DFT results

CaGd4O7(010) surface (#2)
functional: r2SCAN
surface energy: 1.09 J/m²

Mg2Te3Zn (#9)
functional: HSEsol
net moment: 0.00 μB per atom

Ag2GeTe4Zn (#82)
functional: HSE06
birefringence at 248 nm on HSE06's bands: 0.434
refractive index at 248 nm on HSE06's bands: 2.63

CaCu3Zn2 (P6/mmm)
functional: r2SCAN
net moment: 0.00 μB per atom

Pt5Ge (C2/m), (021) surface
functional: r2SCAN
surface energy: 1.36 J/m²

Re2AlSi3 (P4mm)
functional: r2SCAN
energy of formation: -0.35 eV per atom

Ga2Se2S (Imm2), (100) surface
functional: r²SCAN+rVV10
surface energy: 0.54 J/m²

Cd2CuGaTe4 (#82)
functional: r2SCAN
theoretical least direct gap: 0.72 eV

AsNiO3 (#1)
functional: r2SCAN
energy of formation: -1.25 eV per atom

AlPSZn(101) surface (#25)
functional: r²SCAN+rVV10
remark: may be polar
surface energy: 1.09 J/m²

C6H2F4 (P21/c)
functional: r²SCAN+D4
net moment: 0.00 μB per atom

tetragonal InTe (I4/mcm)
functional: r²SCAN+rVV10
energy of formation: -0.37 eV per atom
observed: formation enthalpy -17.2 kcal/mol (298 K)

Bi2In2Sn (#12)
functional: Meep, on r²SCAN+rVV10
wire-grid extinction ratio at 193 nm: 2.5 dB
wire-grid transmittance at 193 nm: 29 %

Nb4CN3 (Pm-3m)
functional: r2SCAN
net moment: 0.00 μB per atom

HgMgO2 (#166)
functional: r²SCAN, on the structure from r²SCAN, of the electrons alone, at long wavelengths
refractive index in r2SCAN: 2.199
birefringence in r2SCAN: 0.261

AgCdGaTe3 (#9)
functional: r2SCAN
volume: 32.2 Å³ per atom

CaYZn10(011) surface (#47)
functional: r2SCAN
surface energy: 1.17 J/m²

BiS6Sb3 (#11)
functional: r²SCAN's bands fitted to HSE06's (with spin-orbit coupling)
band gap of the bands used, in HSE06 with spin-orbit coupling: 1.24 eV

F6Mo (#62)
functional: r²SCAN+rVV10
shear modulus: 10 GPa
Young's modulus: 24 GPa

Ni2Si (#139)
functional: r²SCAN with the coupling to phonons
Sommerfeld coefficient γ in r2SCAN, with any correction for spin-orbit coupling: 3.10 mJ/(mol K²)

C4NbZr3 (#221)
functional: r2SCAN
shear modulus: 190 GPa
Young's modulus: 454 GPa

SrPo (Fm-3m)
functional: HSE06
theoretical band gap: 2.21 eV

Cd3O7Pb2 (#36)
functional: r²SCANh
net moment: 0.00 μB per atom

NiSi2Tm(111) surface (#63), without spin polarization
functional: r2SCAN
surface energy: 1.61 J/m²

CuHf4Si4(112) surface (#12)
functional: r2SCAN
work function: 4.24 eV

CaNiO7P2 (#2)
functional: Boltzmann equation in r²SCAN+U
remark: without scattering by spins
ratio of the lattice thermal conductivity in r2SCAN+U at 300 K in the best direction to that in the worst: 1.52
lattice thermal conductivity in r2SCAN+U at 300 K in the worst direction: 1.71 W/(m K)
mean lattice thermal conductivity at 300 K by the Boltzmann equation in r2SCAN+U: 2.17 W/(m K)

PtTe2 (#164), without spin polarization
functional: r2SCAN
density: 9.52 g/cm³
cohesive energy: 3.84 eV/atom
states at Fermi level: 0.383 per eV per atom
observed: PtTe2 (moncheite, P-3m1): density 10.16 g/cm³

Cu2TiSe3 (C2/m)
functional: derived from AMSET without the carriers' screening of phonons (r²SCAN's bands fitted to HSE06's, with spin-orbit coupling), and from the phonons' Boltzmann equation (r²SCAN+rVV10)
peak figure of merit with electrons at 600 K for the lattice scaled from 300 K: 0.657

Sr2CaP2 (Cmc21)
functional: strained cells' stresses (r²SCAN+rVV10)
longitudinal modulus, as AMSET was given it: 73 GPa

CuInMgTe3 (#9), temperature: 300, grain: 20
functional: r2SCAN
lattice thermal conductivity along c at 300 K by the Boltzmann equation in r2SCAN: 5.79 W/(m K)

Au3Rh3Sc2 (#99)
functional: r2SCAN
volume: 16.2 Å³ per atom

Gd4Te7 (#115)
functional: Boltzmann equation in the hybrid HSE06
remark: without scattering by electrons or spins, k-mesh untested; metallic, and in good metals electrons carry most of the heat; the lattice part leaves out scattering by electrons, so may be too high
ratio of the best direction's lattice thermal conductivity to the worst's at 300 K by the Boltzmann equation in HSE06: 1.78
lattice thermal conductivity in its worst direction at 300 K by the Boltzmann equation in HSE06: 0.81 W/(m K)
mean lattice thermal conductivity at 300 K by the Boltzmann equation in HSE06: 1.23 W/(m K)
mean lattice thermal conductivity in HSE06 at 300 K in grains of 50 nm: 1.1 W/(m K)